First-principles data

- AlNbC (110) (P4/nmm, No. 129), 11.1 Å film: r2SCAN+rVV10 N(E) within ~0.2 eV of EF 0.437 states/eV per atom